Simulation summary

UPd5Al2 in I4/mmm; DFT (PBEsol); a: 4.126 Å; cell parameter along the c axis: 14.68 Å; density: 10.95 g/cm3; mean distance to the closest neighbouring atom: 2.655 Å; minimum first-shell distance around Pd: 2.567 Å; longest Pd bond length in the first coordination shell: 3.160 Å
Y₄InGaN₂ in P6̄m2, No. 187; DFT (r2SCAN); a: 3.532 Å; cell parameter along the c axis: 15.18 Å; density: 5.752 g/cm3; mean distance to the closest neighbouring atom: 2.623 Å
Cu2Au6In in Immm; DFT (r2SCAN); a: 3.673 Å; unit cell dimension b: 8.942 Å; cell parameter along the c axis: 9.152 Å; density: 15.73 g/cm3; mean distance to the closest neighbouring atom: 2.753 Å
CO₂ in Pnma, No. 62, starting from the orthorhombic Pnma phase; HSE06+D3 (remark: doubtful: two programs disagree under rVV10); a: 9.184 Å